{"compound": "hydroxyl-terminated monoclinic HfO2(-111) (2.3 terminal + 2.3 bridging OH per nm²)", "system": "ordered monolayer of the silanetriol C8H20O3Si (O-H* + R-Si(OH)3 → O-Si(OH)2R* + H2O, R = octyl), molecular coverage 2.29 nm⁻², 1 per periodic cell", "method": "BEEF-vdW on rev-vdW-DF2 geometries", "remark": "this kind of calculation missed its lab check; such changes were mostly too negative; the silanes aren't cross-linked; protons moved, so the layer isn't quite the equation's product; includes a rearrangement of the surface", "change in work function after coating, taken as the vacuum-level step with band bending neglected [eV]": -1.30}
{"compound": "RhCp(CO)2 adsorbed on Rh(100)", "method": "rev-vdW-DF2", "remark": "an adsorbate's ring lies on the surface, and has nearly left its metal", "change in zero-point vibrational energy (ZPVE) upon adsorption [eV]": -0.14, "adsorbate net charge from Bader charge analysis [e]": -0.60, "ΔΦ upon adsorption (1 adsorbate per 1.82 nm²) [eV]": -0.23, "ω_max of the adsorbate (harmonic) [cm⁻¹]": 3094}